First-principles data

We ran DFT (r2SCAN) on Sr2YRh4Sn3 (P-4m2) and found that its energy of formation is -0.7 eV per atom.

When Pd₅Ag₂Zn (I4/mmm) is calculated with DFT (r2SCAN), the energy of formation is -0.2 eV per atom.

When Li₄YNp₃S₈ (R-3m) is calculated with DFT (r2SCAN), the energy of formation is -2.0 eV per atom.

When Ni3VTe2Se2 (Cmm2) is calculated with DFT (r2SCAN), the energy of formation is -0.4 eV per atom.